First-principles data

DD-PBE0 on HSE06 geometries run on cubic Y2O3 (Ia-3), Fe on Y's site, charge -2, spin 3/2, on the Y site with 6 O at a mean 2.28 Å, about C1 symmetry, nucleus: Y with 6 O at 2.23 to 2.35 Å, 3.27 Å from the atom with the most spin (remark: hardly checked against measurements for such a metal; the isotropic part lacks core polarization) finished: ⁸⁹Y isotropic hyperfine coupling constant = 5.78 MHz, A_dip(⁸⁹Y) (A∥ = A_iso + 2A_dip) = 0.29 MHz